crystal  symmetry  case  method  remark  formation enthalpy [eV]
Al2Se3  P3m1  neutral native Al interstitial, supercell of 45 atoms, under selenium-rich conditions  LDA  doubtful: it includes the strain energy of another functional's geometry  3.49
YRhAl5  P4/mmm  neutral Al-on-Y antisite, 56-atom supercell, referenced to the pure elements  LDA  doubtful: it includes the strain energy of another functional's geometry  3.39
Ba5Ca  P4/mmm  neutral interstitial He, supercell of 24 atoms, under calcium-rich conditions  r²SCAN+SOC  doubtful: it includes the strain energy of another functional's geometry  0.68
MgAu5Ag2  C2/m  neutral Mg vacancy defect, 32-atom supercell, referenced to the pure elements  HSE  doubtful: it includes the strain energy of another functional's geometry  2.04
Sn2Pt3S3Se7  P3m1  neutral S-on-Se antisite (site 3 of 7), 45-atom cell, from the pure elements  mBEEF  doubtful: it includes the strain energy of another functional's geometry  -0.29
AuCu6Sn5  P-6m2  neutral Au-on-Sn antisite (site 3 of 3), 36-atom cell, from the pure elements  r²SCAN+SOC  doubtful: it includes the strain energy of another functional's geometry  0.41
Fe4Pt5Ni4  P-1  neutral Ni-on-Pt antisite (next to 4 Fe and 8 Pt), 26-atom supercell, referenced to the pure elements  mBEEF  doubtful: it includes the strain energy of another functional's geometry  0.22
Pd4Zn2GaSn  P4/mmm  neutral Pd vacancy, 32-atom cell, from the pure elements  r²SCAN  -  1.00
Al2AsSb  P3m1  neutral As vacancy (site 1 of 2), 32-atom cell, from the pure elements  r²SCAN+D3(BJ)-ATM  -  4.22
ilmenite-type CdSnO3  -  neutral Cd vacancy defect, 40-atom supercell, referenced to the pure elements  r²SCAN  -  6.57
Ba4Au3Zn  Pmm2  neutral Au-on-Zn antisite, 32-atom supercell, referenced to the pure elements  r²SCAN+SOC  -  -1.19
Hf3AlCN  P-3m1  neutral Hf vacancy defect (next to 6 N), 48-atom supercell, referenced to the pure elements  MACE-MPA-0 (machine-learned potential)  -  3.00
MgSc2RuC  P4/mmm  neutral native Mg interstitial, 30-atom supercell, referenced to the pure elements  GGA-PBEsol  -  5.82
Zn6SeTe5  Cm  neutral Te vacancy defect (site 5 of 5), 36-atom supercell, referenced to the pure elements  r²SCAN  -  3.31
NaAuPbTe2  P-1  neutral Na vacancy defect, 30-atom supercell, referenced to the pure elements  r²SCAN  -  2.50
Sc3Pd12Sb  P4/mmm  neutral Sc vacancy defect (site 1 of 2), 32-atom supercell, referenced to the pure elements  SevenNet-0 (machine-learned potential)  -  4.37
CuMn2Se4  Fd-3m  neutral Mn-on-Cu antisite, 28-atom supercell, referenced to the pure elements  r²SCAN  -  -0.91
Sn7Ge4Si  P3m1  neutral Si-on-Ge antisite (site 1 of 4), 36-atom supercell, referenced to the pure elements  r²SCAN+SOC  doubtful: it includes the strain energy of another functional's geometry  0.28
AgAlGeS4  I-4  neutral S vacancy, 35-atom cell, from the pure elements  r²SCAN+D3(BJ)+SOC  doubtful: it includes the strain energy of another functional's geometry  2.63
Ca2HfIr3  P6_3/mmc  neutral Hf vacancy defect, 36-atom supercell, referenced to the pure elements  r²SCAN+SOC  doubtful: it includes the strain energy of another functional's geometry  3.59
HfZr2Ti3N6  P2/m  neutral Ti vacancy defect (site 2 of 2), 24-atom supercell, referenced to the pure elements  r²SCAN  -  2.15
Ag4Cu3  I4mm  neutral interstitial O, supercell of 35 atoms, under silver-rich conditions  SOGGA  doubtful: it includes the strain energy of another functional's geometry  -0.56
Ti3Ta3Ge4  C2  neutral Ti vacancy defect (site 1 of 2), 30-atom supercell, referenced to the pure elements  LDA  doubtful: it includes the strain energy of another functional's geometry  3.39
Y3Zn2Ga  P4/mmm  neutral Zn vacancy defect, 24-atom supercell, referenced to the pure elements  r²SCAN  -  1.41
AgIn2Sn2  I4mm  neutral In vacancy defect (next to 4 Ag, 4 In and 4 Sn), 25-atom supercell, referenced to the pure elements  PET-OMat-S (machine-learned potential)  -  0.26
Sc5Se8  C2/m  neutral Se-on-Sc antisite (site 2 of 3), supercell of 26 atoms, under selenium-rich conditions  MACE-MPA-0 (machine-learned potential)  -  0.93
HfTi5N6  P4/mmm  neutral Hf-on-Ti antisite (site 2 of 3), 48-atom supercell, referenced to the pure elements  GGA-PBEsol  -  0.28
In3Ga3Al2As8  R3m  neutral In-on-Ga antisite (site 1 of 3), 64-atom cell, from the pure elements  r²SCAN  -  0.12
ordered PbSe0.25Te0.75  Cmmm  neutral Pb vacancy defect (next to 2 Se and 4 Te), 32-atom supercell, referenced to the pure elements  LDA  doubtful: it includes the strain energy of another functional's geometry  2.34
Mn4ZnGaC2  P-6m2  neutral Mn-on-Ga antisite, 32-atom supercell, referenced to the pure elements  PET-OMat-S (machine-learned potential)  -  0.94
ZrRuI6  P31m  neutral native Ru interstitial, 24-atom supercell, referenced to the pure elements  vdW-DF-cx  -  2.97
Ta2W3Mo2  C2/m  neutral Mo-on-W antisite (8-fold site), 28-atom supercell, referenced to the pure elements  HSE  doubtful: it includes the strain energy of another functional's geometry  -0.07